We ran DFT (r2SCAN) on a Ga atom (bonded to 4 O; 3.08 Å from the defect) at an O vacancy holding one H (charge -1; as H on metal; the missing O was bonded to 2 Ga and 1 Zn; nearest metals Zn at 1.9 Å, Ga at 2.0 Å, Ga at 2.7 Å, Ga at 3.2 Å and In at 3.4 Å) in amorphous In-Ga-Zn oxide (In:Ga:Zn = 1:3:2) (remark: such values missed their lab check; a learned potential made the glass; metals trap two of the electrons, and in HSE06 such forms are almost never as stable as charge +1) and found that its ⁷¹Ga quadrupole coupling C_Q (eQV_zz/h) is 28.6 MHz and its EFG asymmetry parameter η is 0.17.
We ran DFT (r2SCAN) on a Ga atom (neighbours O at 1.81, 1.87 and 1.87 Å; H at 1.61 Å; nearest metal Zn at 3.03 Å; 1.61 Å from the defect) at an O vacancy holding one H (charge -1; as H on metal; the missing O was bonded to 2 Ga and 1 Zn; nearest metals Zn at 1.7 Å, Ga at 1.7 Å, Ga at 2.9 Å, Ga at 3.5 Å and In at 3.8 Å) in low-density non-crystalline InGaZnO4 (mass density 4.75 g/cm³) (remark: such values missed their lab check; a learned potential made the glass; metals trap two of the electrons, and in HSE06 such forms are almost never as stable as charge +1) and found that its ⁷¹Ga quadrupole coupling C_Q (eQV_zz/h) is 10.9 MHz and its EFG asymmetry parameter η is 0.80.
We ran LAK on r²SCAN geometries on a Ga atom (bonded to 4 O; 3.40 Å from the defect) at an O vacancy (charge +2; the missing O was bonded to 2 In and 1 Zn; nearest metals In at 2.5 Å, In at 2.5 Å, Zn at 2.6 Å, Ga at 2.7 Å and Ga at 3.4 Å) in amorphous InGaZnO_x (In/Ga/Zn molar ratio 2/1/1) (remark: such values missed their lab check; a learned potential made the glass) and found that its ⁷¹Ga quadrupole coupling C_Q (eQV_zz/h) is 11.4 MHz.
When a Ga atom (bonded to 4 O at 1.81 to 1.92 Å) in amorphous InGaZnO_x (In/Ga/Zn molar ratio 1/1/2) (defect-free quenched configuration #4) is calculated with HSE06 on r²SCAN geometries (remark: such values missed their lab check; a learned potential made the glass), the ⁷¹Ga quadrupole coupling C_Q (eQV_zz/h) is 27.7 MHz.
We ran r²SCAN with semicore states on a Ga atom (bonded to 5 O at 1.81 to 2.03 Å) in Ga2O3 (amorphous) (defect-free quenched configuration #1) (remark: such values missed their lab check; a learned potential made the glass; the sign means little, as η is near 1) and found that its ⁷¹Ga quadrupole coupling C_Q (eQV_zz/h) is -10.7 MHz.
We ran DFT (r2SCAN) on a Ga atom (bonded to 4 O; 3.32 Å from the defect) at an O vacancy (charge 0; the missing O was bonded to 3 In and 1 Zn; nearest metals In at 1.9 Å, In at 2.2 Å, Zn at 2.3 Å, In at 2.3 Å and Zn at 3.2 Å) in amorphous InGaZnO_x (In/Ga/Zn molar ratio 4/2/3) (remark: such values missed their lab check; a learned potential made the glass; it may ionize in a larger cell) and found that its ⁷¹Ga quadrupole coupling C_Q (eQV_zz/h) is 17.8 MHz and its EFG asymmetry parameter η is 0.63.
We ran DFT (r2SCAN) on a Ga atom (bonded to 4 O; 3.59 Å from the defect) at an O vacancy holding one H (charge +1; as H on metal; the missing O was bonded to 1 Ga and 3 Zn; nearest metals Ga at 1.7 Å, Zn at 2.1 Å, Zn at 2.4 Å, Zn at 2.8 Å and Zn at 3.3 Å) in amorphous InGaZnO_x (In/Ga/Zn molar ratio 1/3/6) (remark: such values missed their lab check; a learned potential made the glass) and found that its ⁷¹Ga quadrupole coupling C_Q (eQV_zz/h) is -14.4 MHz and its EFG asymmetry parameter η is 0.55.
When a Ga atom (neighbours O at 1.80, 1.82, 1.83 and 1.94 Å; nearest metal Ga at 3.13 Å; 2.49 Å from the defect) at interstitial H (charge +1; as a hydroxyl; nearest metals Ga at 2.5 Å, Zn at 2.5 Å, In at 3.0 Å, Ga at 3.4 Å and In at 3.4 Å) in amorphous InGaZnO_x (In/Ga/Zn molar ratio 1/4/1) is calculated with LAK on r²SCAN geometries (remark: such values missed their lab check; a learned potential made the glass), the ⁷¹Ga quadrupole coupling C_Q (eQV_zz/h) is 18.0 MHz and the EFG asymmetry parameter η is 0.44.